First-principles data

Formula, Symmetry, Case, Functional, Lowest zone-center optical phonon frequency (negative if imaginary) [cm-1]
CdHg₂ZnTe₄, P4̄m2, +1% (110) biaxial strain, r2SCAN meta-GGA, 22.28